Simulation summary

formula; symmetry; system; method; remark; ΔEf [eV]
zincite (zinc monoxide); -; neutral vacancy on the O sublattice (VO), 36-atom supercell, Zn-rich conditions; MACE-MPA-0 (machine-learned potential); -; 1.15
FeVTe₄; P6̄m2, #187; neutral vacancy on the Fe sublattice (v_Fe), supercell size: 24 atoms, reference: pure elements; PET-OMat-S (machine-learned potential); doubtful: it includes the strain energy of another functional's geometry; 0.54
NiFe; R-3m; neutral Ni vacancy, 32-atom cell, Fe-rich; PET-OMat-S (machine-learned potential); -; 1.90
Li2Cu2SeTe; P4mm; neutral Te vacancy, 24-atom cell, from the pure elements; rSCAN; -; 2.26
WMoS4; -; neutral Mo vacancy in a sheet, 36-atom cell, from the pure elements; DFT (PBE); -; 6.84
GeSi₄; C2/m, #12; neutral Ge on the Si site (GeSi) (site 1 of 4), 30-atom supercell, Si-rich conditions; MACE-MPA-0 (machine-learned potential); -; 0.03
TiSiC2; R3m; neutral C vacancy (next to 3 Si and 1 Ti), under -1% of biaxial strain in the (0001) plane (on the ordered crystal's own axes), 64-atom cell, from the pure elements; DFT-LDA; doubtful: it includes the strain energy of another functional's geometry; 2.18
GaAlO₃; R3̄, #148; neutral O interstitial (Oᵢ), supercell size: 40 atoms, reference: pure elements; SevenNet-l3i5+D3(BJ) (machine-learned potential); -; 2.94
MgCuAl2; Cmcm; neutral Mg vacancy, 32-atom cell, from the pure elements; DFT (PBE); doubtful: it includes the strain energy of another functional's geometry; 1.43
NASICON-type PbTi₄P₆O₂₄; -; neutral vacancy on the O sublattice (VO) (site 2 of 4), supercell size: 35 atoms, reference: pure elements; DFT (PBEsol); -; 4.36
gallium monophosphide; R3̄m, #166; neutral vacancy on the Ga sublattice (VGa), 28-atom supercell, Ga-rich conditions; DFT (PBE); -; 2.77
beta-BiI; C2/m; neutral Bi vacancy (5-fold site), 24-atom cell, Bi-rich; vdW-DF; doubtful: it includes the strain energy of another functional's geometry; 0.85